Calculated properties

Calculations on atomic iodine adsorbed on the (111) surface of copper (Cu) (Fm-3m) (unreconstructed, with the A step (close-packed, with a square microfacet), on the vicinal (557) surface with terraces 12.4 Å wide, one I per 7.6 Å of step, with I at the step, in an fcc hollow, bonded to 1 Cu of the step's edge and 2 Cu of the terrace) with PBEsol (remark: converged only to about 0.04 eV) yield a change in the work function from the clean surface's of -0.13 eV.